{"formula": "Sc7Au3N2", "sg": "Cmmm", "xc": "r2SCAN", "bulk modulus [GPa]": 124}